compound & symmetry & functional & elastic Debye temperature [K] \\
\hline
KO₂Cl & Cmcm & DFT-r2SCAN & 254.9 \\
Zn₂Mg₄S₃Te₃ & P3m1 & DFT-PBEsol & 244.2 \\